First-principles data

| crystal | space group | system | functional | remark | hole mass (harmonic mean over directions) [m_e] |
|---|---|---|---|---|---|
| AlGaS<sub>2</sub>Te | Pmm2 | shear strain of +4.5% between the [100] and [001] directions | r²SCAN+rVV10 | - | 2.017 |
| Ba2MgBi2 | Cmc21 | - | BLYP | - | 0.204 |
| CaTa2O6 | P4/mmm | - | r2SCAN | doubtful | 1.484 |
| alpha-O | C2/m | under 3 GPa | rVV10 | doubtful | 3.311 |